Simulation summary

Q: What does GW (G0W0@PBE) give for tetragonal zirconia (+2% [110] uniaxial strain)?
A: The computed band gap is 5.33 eV.
When unstrained ZrO2 (tetragonal, P42/nmc) is measured, the band gap is 5.8 eV.

Task: estimate the PBE+D3(BJ) result for SbTaBi₂Br₂ (P6̄m2, #187).
Answer: computed band gap 0.00 eV

Task: estimate the PBEsol result for K₄CdP₂ (R3̄m, #166).
Answer: computed band gap 1.02 eV

Task: estimate the PBEsol result for K₂W₃O₉ (P3̄m1, #164) (ε = -1.5% along [112̄0], all other strain components zero).
Answer: computed band gap 0.00 eV

Q: What does LDA give for Mg2TiSiO6 (R3) (+1.6% biaxial strain in the (10-10) plane, other dimensions held)?
A: The computed band gap is 3.28 eV.

Q: What does PBE0@PBE give for an atomically thin sheet of ZrSn₃S₈ (+1.5% in-plane uniaxial strain perpendicular to the shortest lattice vector)?
A: The computed band gap is 2.24 eV.

Q: What does HSE03 give for manganese ditelluride (Pa3̄, #205)?
A: The computed band gap is 0.00 eV.

Q: What does r²SCANh give for ZrTi₃O₈ (C2/m, #12) (external pressure of 3 GPa)?
A: The computed band gap is 3.24 eV.